We ran r²SCAN on MoBeB (space group I41md) and found that its density is 6.89 g/cm³, its energy above competing phases is 36 meV/atom, its cohesive energy is 5.57 eV/atom and its states at Fermi level is 0.37 per eV per atom. We ran r²SCAN on Os2VGa (space group I4/mmm) and found that its density is 15.29 g/cm³, its cohesive energy is 6.24 eV/atom and its states at Fermi level is 0.188 per eV per atom. We ran rev-vdW-DF2 on LiAlBr4 (space group Cmcm) and found that its density is 3.55 g/cm³. When TaSe2Br2 (space group C2/m) is calculated with r²SCAN+rVV10, the density is 6.48 g/cm³, the energy above competing phases is 43 meV/atom and the cohesive energy is 4.17 eV/atom. We ran r²SCAN on LiSc2Tc (space group Fm-3m) and found that its density is 4.56 g/cm³, its energy above competing phases is 74 meV/atom, its cohesive energy is 4.05 eV/atom and its states at Fermi level is 0.51 per eV per atom. We ran r²SCAN+rVV10 on RbCdSb (space group P-6m2) and found that its density is 4.80 g/cm³, its energy above competing phases is 27 meV/atom and its cohesive energy is 2.13 eV/atom. We ran r²SCAN+rVV10 on Ba2Hg2Zn (space group Immm) and found that its density is 7.65 g/cm³, its energy above competing phases is 102 meV/atom, its cohesive energy is 1.94 eV/atom and its states at Fermi level is 0.69 per eV per atom. When Y3Mg3RuCl (space group P4/nmm) is calculated with r²SCAN+rVV10, the density is 4.13 g/cm³, the energy above competing phases is 67 meV/atom, the cohesive energy is 3.88 eV/atom and the states at Fermi level is 0.42 per eV per atom. We ran r²SCAN on Ag2SrSiSe4 (space group I222) and found that its density is 5.34 g/cm³, its energy above competing phases is -21 meV/atom and its cohesive energy is 3.66 eV/atom. When cubic HfMo2O8 (space group P213) is calculated with r²SCAN, the density is 4.31 g/cm³, the energy above competing phases is -5 meV/atom and the cohesive energy is 6.22 eV/atom. We ran r²SCAN+rVV10 on NaAlI4 (space group P212121) and found that its density is 3.98 g/cm³, its energy above competing phases is 12 meV/atom and its cohesive energy is 2.78 eV/atom. As measured, Pb2O(SeO3) (monoclinic) has a density of 6.99 g/cm³ (directly measured density). We ran r²SCAN+rVV10 on Pb2O(SeO3) (space group C2/m) and found that its density is 7.52 g/cm³, its energy above competing phases is 39 meV/atom and its cohesive energy is 4.07 eV/atom.